First-principles data

Within r2SCAN, an O atom (bonded to 3 In; 3.35 Å from the defect) at an O vacancy holding two H (charge +2; as one H on metal and a hydroxyl; the missing O was bonded to 3 In and 1 Zn; nearest metals In at 2.1 Å, In at 2.2 Å, Zn at 2.7 Å, In at 2.7 Å and Zn at 2.9 Å) in a-In–Ga–Zn–O with cation ratio In:Ga:Zn = 3:1:1 (remark: such values missed their lab check; a learned potential made the glass) is found to have a ¹⁷O quadrupolar coupling constant C_Q of 5.09 MHz and an asymmetry ηQ of the quadrupole coupling tensor of 0.53. gaseous GeMe3(dmae) (name: (2-dimethylaminoethoxy)trimethylgermane) was studied in G0W0@ωB97X-D3(BJ)//ωB97X-D3(BJ), where its binding energy of occupied level 13, counted from the highest, with levels of like energy grouped equals 15.5 eV, its binding energy of occupied level 14, counted from the highest, with levels of like energy grouped equals 16.2 eV, its binding energy of occupied level 15, counted from the highest, with levels of like energy grouped equals 16.9 eV and its binding energy of occupied level 16, counted from the highest, with levels of like energy grouped equals 19.2 eV. Within B3LYP-D4/C-PCM, the second transition state in the aqueous oxidation of the Al-P bond of Al(OH)2(H2O)-PH2 (a cluster model of AlP) by H2O2 (3 further explicit waters, etchant at 1 mol/L, multistep oxidation; at this point: Al-O forms) is found to have a distance between the central Al and the leaving P of 2.499 Å, an imaginary frequency magnitude of 80 cm-1, an interatomic distance r(Al-O) for the developing bond of 2.747 Å and a ∠(incoming group···central atom–leaving group) of 173 deg. Within PBEsol on HSE06 geometries, substitutional Au paired with substitutional Sb in Si (charge 0, spin 1, about C3v symmetry) (remark: the ground state is unsure) is found to have a summed spin population Σρ(Au) of 0.31 electrons, a summed spin population Σρ(Sb) of 0.02 electrons and a summed spin population Σρ(Si) of 1.67 electrons. Hf-site Si paired with the Hf vacancy in HfZrO4 in Pc (polar orthorhombic phase, Hf and Zr in alternate (001) planes, charge -4, C1 symmetry, local vibrational mode: the highest of 3, mainly a stretch of O-Si) was studied in r2SCAN, where its normalized kinetic energy distribution (KED) weight in the mode for a neighboring O atom 1.58 Å away from the defect's Si equals 0.58 and its proportion of the vibrational mode's kinetic energy localised on the silicon of the defect equals 0.39. Ba-doped antipolar orthorhombic Pbca Hf0.5Zr0.5O2 with 3.12% Ba on the cation sites and 1.56% charge-compensating O vacancies on the O sites (clamped to the polar phase's (001) plane at -3% biaxial strain, in its own lowest orientation, one quasi-random Zr16Hf15BaO63 cell) was studied in r2SCAN+rVV10 (remark: not checked against measurements), where its ΔE relative to the polar Pca2_1 film equals -88.4 meV per formula unit. C on Al's site next to Zr on Al's site in alpha-Al2O3 in R-3c (charge +1, spin 1/2, about C3 symmetry) was studied in r2SCAN on HSE06 geometries (remark: this charge is never the stable one), where its summed spin population Σρ(Al) equals 0.04 electrons, its summed spin population Σρ(C) equals 0.68 electrons, its summed spin population Σρ(O) equals 0.27 electrons and its summed spin population Σρ(Zr) equals 0.01 electrons. the oxygen interstitial (O_i) in the vicinity of the monolayer WSe2/a-HfO2 interface (0.2 Å into the monolayer WSe2 from interface 1, bonded to 1 Hf + 1 Se at charge 0, bonded to 3 Hf at charge -2, Fermi level at the VBM of monolayer WSe2, against O2 molecules) was studied in HISS (remark: one site in one model; not checked against measurements), where its formation energy (q = 0) equals -0.74 eV and its formation energy (q = -1) equals 0.53 eV.